1. H interstitial close to the Si(110)/SiO2 interface, 3.0 Å inside a-SiO2 from interface 2, coordinated by 1 O (q = +1) or 1 Si (q = -1): HISS (remark: one site in one model; one charge is only metastable; its depth differs with its charge; the same calculation in HSE06 missed its lab check) Fermi energy relative to the Si VBM at which charge states +1 and -1 are equally stable 1.54 eV